Crystal & Space group & Case & Theory & Remark & Result \\
\hline
the sixth intermediate in the aqueous cleavage of the Si-N bond of SiH(NH2)2-NHSiH3 (a cluster model of hydrogen-rich nitride or polysilazane) by water (helped by H3PO4) & - & 3 further explicit waters, etchant at 1 mol/L, associative path; at this point: adduct & B3LYP-D4/C-PCM & - & Si-N distance (bond to the leaving group) 1.974 Å; Si-O distance (new bond) 1.635 Å; angle between the new bond and the bond to the leaving group 85 degrees \\
titanium diphosphide & Pnma, no. 62 & r2SCAN structure, axes b < a < c & LAK + Boltzmann transport with a constant mean free path & the same calculation in r2SCAN missed its lab check; so anisotropic that a polycrystal's value can lie far from the mean & ordinary weak-field Hall coefficient at 295 K (negative if electron-like) (field along a) 1.43 ×10⁻¹⁰ m³/C; ordinary weak-field Hall coefficient at 295 K (negative if electron-like) (field along b) -24.0 ×10⁻¹⁰ m³/C; ordinary weak-field Hall coefficient at 295 K (negative if electron-like) (field along c) -14.6 ×10⁻¹⁰ m³/C; ordinary weak-field Hall coefficient at 295 K (negative if electron-like) (averaged over directions) -12.4 ×10⁻¹⁰ m³/C \\
oxygen-deficient m-Hf0.5Zr0.5O2, S.G. P21/c, 3.12% of the oxygen sublattice vacant without charge compensation & - & clamped to the polar phase's (111) plane at +2% biaxial strain, in its own lowest orientation, one quasi-random Hf16Zr16O62 cell & PBEsol & not checked against measurements & mean static permittivity (at fixed strain) 21.0; static permittivity normal to the film (at fixed strain, with its long axis at about 55° to the film's normal, its twofold axis at about 55° to the film's normal and the normal within its obtuse angle) 21.6; mean optical permittivity 5.83; lowest principal static permittivity (at fixed strain) 17.9; middle principal static permittivity (at fixed strain) 22.0; highest principal static permittivity (at fixed strain) 23.0 \\
anatase titanium dioxide & - & V_O–V_Ti, charge -1, spin 1/2, about Cs symmetry, nucleus: O with 2 Ti at 1.98 Å, with the most spin & r2SCAN on HSE06 geometries & this charge is never the stable one; in a test radical the isotropic part was over 25% off the all-electron value & isotropic ¹⁷O hyperfine coupling a -95.6 MHz; axial ¹⁷O hyperfine coupling b (A∥ = a + 2b) -124 MHz \\
gas-phase abstraction Pt(CH3)2(cod) + CH3 → Pt(CH2)(CH3)(cod) + CH4 & - & cod: 1,5-cyclooctadiene & transition-state theory with Eckart tunneling on ωB97M-V//ωB97X-D3(BJ) & not checked against measurements & log10 of the rate constant in cm³ molecule⁻¹ s⁻¹ (100 °C, high-pressure limit) -18.6; log10 of the rate constant in cm³ molecule⁻¹ s⁻¹ (200 °C, high-pressure limit) -17.6; log10 of the rate constant in cm³ molecule⁻¹ s⁻¹ (300 °C, high-pressure limit) -16.9; log10 of the rate constant in cm³ molecule⁻¹ s⁻¹ (400 °C, high-pressure limit) -16.3 \\
an isolated pair of neutral Al and Y atoms & - & lowest electronic state found, spin-unrestricted & scalar-relativistic PBE0 & unlike r2SCAN's & net number of unpaired spins (2.2 Å apart) 4 \\
O vacancy (V_O) in an MIM stack of monoclinic HfO2(010) with TiN(001) electrodes, 3.7 more O atoms/nm² & - & 4.3 Å from the electrode's outer plane at interface 1, in the monoclinic HfO2, at a site bonded to 4 Hf, 9.4×10¹³ per cm² & HSE06 & one site in one model; includes a wider rearrangement of the stack; not checked against measurements & formation energy at the electrode's Fermi level (against O2 molecules) 5.44 eV; scavenging energy to move this site's O into the electrode (negative if favourable) (on an inner site of the electrode's N, which is pushed towards the interface or into it) 6.46 eV; scavenging energy to move this site's O into the electrode (negative if favourable) (in a vacancy of N that the electrode already has) 1.63 eV; energy to move this site's O to the nearer interface (negative if favourable) 3.28 eV \\
hydroxylated monoclinic ZrO2(-111), with 4.5 bridging OH per nm² & - & reaction O-H* + Hf(NMe2)4 → O-Hf(NMe2)3* + HNMe2 (Hf(NMe2)4 = tetrakis(dimethylamido)hafnium) at a full inhibitor layer of bis(dimethylamino)dimethylsilane (bound by SiMe2(NMe2)2 + H* → SiC4H12N* + C2H7N; 2.3 per nm²), less one molecule per cell,, 1.33 nm² cell & r2SCAN+rVV10 & not checked against measurements & transition-state energy (relative to the separated reactants) -1.53 eV; activation barrier (from the adsorbed state) 0.46 eV; shift of the transition-state energy by the inhibitor (inhibited less uninhibited surface, each at its best site) 0.94 eV; reaction energy (from the separated reactants to the adsorbed products) -2.09 eV; reaction energy (from the separated reactants to the separated products) -2.54 eV \\
SiF3CH3* → SiF2CH3* + F* step on ruthenium/silicon-terminated CsCl-type RuSi(110) & - & - & rev-vdW-DF2 & this method missed its lab check & activation barrier from the adsorbed reactant 1.12 eV; energy of the transition state relative to the gas-phase reactant 0.84 eV \\
bare (110) face of GaP & - & reaction Si (adatom) + Ga (top layer) → Si (top layer) + Ga (adatom) (incorporation of an adatom), 1.25 nm² cell & RPBE//r2SCAN+rVV10 & not checked against measurements & incorporation energy (negative if favourable) -1.12 eV \\
O3* → O2* + O* on Pt(111) & - & - & r2SCAN+rVV10//rev-vdW-DF2 & not checked against measurements & reaction energy (each species adsorbed separately) -1.98 eV \\
gas-phase reaction YCp3(SMe2) → YCp3 + Me2S & - & - & ωB97M(2)//PBE0-D3(BJ) & not checked against measurements & bond dissociation enthalpy at 298 K 66.7 kJ/mol \\
gaseous Co(EtCp) & - & name: (ethylcyclopentadienyl)cobalt & binary-encounter-Bethe (BEB) theory on Hartree-Fock orbitals with an ωB97M-V threshold & not checked against measurements; Hartree-Fock's electronic state may differ from DFT's & total electron-impact ionization cross section at 50 eV 17.0 Å²; total electron-impact ionization cross section at 70 eV 18.1 Å²; total electron-impact ionization cross section at 100 eV 17.8 Å²; total electron-impact ionization cross section at 200 eV 14.5 Å²; total electron-impact ionization cross section at 500 eV 8.81 Å²; total electron-impact ionization cross section at 1000 eV 5.44 Å² \\
silicon substituted on the hafnium site at the 180° domain wall on (010) in ferroelectric Pca2_1 HfO2 & - & with the tetragonal pattern kept and the polar layers in register, at -1% biaxial strain across the polar axis, charge 0, defect at (0, 0, 0) of the non-polar parent's cell, one defect per 53 Å² of wall, wall moving with oxygen staying in its cation tetrahedron & LDA on r2SCAN+rVV10 geometries & not checked against measurements & barrier for the same area of wall without the defect 0.128 eV \\
amorphous Ga-Zn oxide (Ga:Zn = 1:2) & - & Zn atom (bonded to 4 O; 3.44 Å from the defect) at interstitial H (charge -1; as H on metal; nearest metals Ga at 1.5 Å, Zn at 2.2 Å, Zn at 2.3 Å, Zn at 2.9 Å and Zn at 3.4 Å) & HSE06 on r2SCAN geometries & such values missed their lab check; a learned potential made the glass; usually not the lowest form at this charge & quadrupole coupling C_Q of ⁶⁷Zn 40.6 MHz \\
amorphous 3:1:1 indium-gallium-zinc oxide & - & In atom (bonded to 6 O; 3.84 Å from the defect) at an O vacancy (charge 0; the missing O was bonded to 3 In and 1 Ga; nearest metals In at 1.7 Å, Ga at 1.7 Å, In at 2.6 Å, In at 2.8 Å and In at 3.5 Å) & r2SCAN & not checked against measurements; a learned potential made the glass; with the core hole its sign may differ & initial-state In 1s binding-energy shift (relative to its element's mean in the defect-free film) -0.14 eV; initial-state In 1s binding-energy shift (relative to the same atom without the defect) -0.01 eV \\
wurtzite GaN & P63mc & O on N's site, charge +1, no free-carrier scattering, 1e20 defects/cm³, averaged over directions & r2SCAN + T-matrix and Boltzmann transport & this method missed its lab check on dopants that give free carriers & lattice thermal conductivity at 300 K (with only the defect's mass change) 240 W/(m K) \\
polar orthorhombic (Pca21) HfO2 with Ba on 3.12% of the cation sites and compensating vacancies on 1.56% of the O sites & - & (111) film at -3% biaxial strain, one quasi-random Hf31BaO63 cell, lowest unconstrained path found for polarization reversal in 32 formula units & HSE06 on r2SCAN+rVV10 geometries & not checked against measurements & switching barrier 22.5 meV per formula unit \\
Me-amd* + N2H4* → HMe-amd* + NH2NH* on the Ru(10-11) surface & - & HMe-amd: N,N'-dimethylacetamidine, Me-amd: N,N'-dimethylacetamidinate & rev-vdW-DF2 & this method missed its lab check & activation barrier from the separately adsorbed reactants 0.70 eV \\
gaseous ScCl2I & - & name: dichloroiodoscandium & CCSD(T)//ωB97X-D3(BJ) & not checked against measurements; probably a little low, as the bonds to iodine come out too short & vertical electron affinity 1.65 eV; anion vertical detachment energy 2.14 eV \\
gaseous Rh(NH2)2 & - & name: diamidorhodium & r2SCAN-D4//ωB97X-D3(BJ) & not checked against measurements; a ground state's spin is unsure & adiabatic ionization energy 7.51 eV; adiabatic electron affinity 1.17 eV; anion vertical detachment energy 1.33 eV \\
gas-phase dissociative electron attachment e⁻ + AlCl2(NHtBu) → AlCl2⁻ + NHtBu & - & - & PBE0-D3(BJ)//ωB97X-D3(BJ) & not checked against measurements & thermochemical threshold energy at 0 K 1.86 eV \\
bare (111)-oriented rhodium surface & - & Si atom (in C2H6NSi; bonded to N, and to 3 Rh of the surface) of reacted SiH3(NMe2) (split into C2H6NSi (on Rh) and 3 × H (on Rh)), coverage 1.01 per nm² & RPBE ΔSCF on r2SCAN+rVV10 geometries & not checked against measurements; other products may be lower & core-level Si 2p3/2 binding-energy shift (relative to Si bonded to 3 H and N in gaseous SiH3(NMe2), after adding the adsorbate-free surface's work function) -2.29 eV \\
wurtzite AlN doped with 8.33% B on the cation sites & - & (0001) film at -2% biaxial strain, one quasi-random Al44B4N48 cell, uniform polarization reversal through the layered hexagonal structure & LDA & not checked against measurements & switching barrier 521.4 meV per formula unit; energy of the reversed state relative to the start, with the dopants left in place 0.0 meV per formula unit \\